Calculated properties

| formula | symmetry | case | functional | result |
|---|---|---|---|---|
| Ga6N5P | P3m1 | - | SCAN | electronic density of states near the Fermi level (within about 0.4 eV) 0.037 states/eV per atom |
| MoSSe | P-6m2, #187 | (0001) in-plane biaxial strain of -0.75% | SCAN | computed lowest direct bandgap 1.020 eV |